Calculated properties

* Ag3Cu2Al3 in R3m, (11-20) surface, 4.2 Å film: LDA (remark: doubtful: it includes the strain energy of another functional's geometry) surface energy 1.34 J/m²
* ScNiP in Pnma, #62, (010)-oriented surface, slab thickness = 7.4 Å: vdW-DF3-opt2 (remark: doubtful: it includes the strain energy of another functional's geometry) surface energy 2.20 J/m²